| Formula | Space group | Case | Functional | (PF/τ)_max (300 K) [×10¹⁰ W/(m K² s)] | (PF/τ)_max (600 K) [×10¹⁰ W/(m K² s)] | (PF/τ)_max (900 K) [×10¹⁰ W/(m K² s)] |
|---|---|---|---|---|---|---|
| monoclinic Ag2HgGeTe3Se | Cm | conduction electrons | HSE06+SOC | 4.2 | 15 | 28 |